Al2AgCuSe4 (I-4, No. 82); r²SCAN; energy of formation: -0.74 eV/atom
CoLaSr (Cmcm, No. 63); DFT-LDA; energy of formation: -0.02 eV/atom
MoHfN2 (P-6, No. 174); DFT-LDA (remark: doubtful: it includes the strain energy of another functional's geometry); energy of formation: -1.43 eV/atom
Pd3Sc2Y (P4/mmm, No. 123); r²SCAN; energy of formation: -0.92 eV/atom
magnesium silicon phosphide (Cm, No. 8); vdW-DF2; energy of formation: -0.48 eV/atom
PbLaKF6 (P3, No. 143); PET-MAD-S 1.6 (machine-learned potential); energy of formation: -3.57 eV/atom
Rh9TiHf2 (P-3m1, No. 164); GGA-PBEsol; energy of formation: -0.69 eV/atom
Mo3Ti2Nb4 (P-3m1, No. 164); MACE-MPA-0 (machine-learned potential); energy of formation: -0.05 eV/atom
InCuSTe (I2_12_12_1, No. 24); GGA-PBEsol; energy of formation: -0.33 eV/atom
Zn4S3Te (P3m1, No. 156); r²SCAN; energy of formation: -0.83 eV/atom
In3GaP3Bi (Cm, No. 8); HSE; energy of formation: -0.20 eV/atom
SrCa3Sb8 (Cm); GGA-PBEsol; energy of formation: -0.66 eV/atom
CaAl2S4 (Cccm); PET-OMAD-S (machine-learned potential); energy of formation: -1.43 eV/atom
RhPt2NiAl4 (Cmmm); PET-OMat-S (machine-learned potential); energy of formation: -0.89 eV/atom
Ti3Ta5C4 (Cm, No. 8); r2SCAN+SOC; energy of formation: -0.74 eV/atom
InBAl3N5 (R3m); GGA-PBEsol; energy of formation: -0.83 eV/atom
Hg4S3Te (Amm2, No. 38); HSE; energy of formation: -0.22 eV/atom
MgZn3S2Se2 (Fmm2); r²SCAN; energy of formation: -1.06 eV/atom
AgSrSi (P6_3/mmc, No. 194); optB86b-vdW; energy of formation: -0.34 eV/atom
SrZn2N2 (P-3m1); RPA@r2SCAN; energy of formation: -0.43 eV/atom
LuTeF (R-3m); r²SCAN; energy of formation: -2.72 eV/atom
Pt2Pd2Co3Ni (C2/m); PET-OMat-S (machine-learned potential); energy of formation: -0.03 eV/atom
InCuMg (I4mm, No. 107); DFT-LDA (remark: doubtful: it includes the strain energy of another functional's geometry); energy of formation: -0.02 eV/atom
Mo2HfTi2 (R-3m, No. 166); MACE-MPA-0 (machine-learned potential); energy of formation: -0.10 eV/atom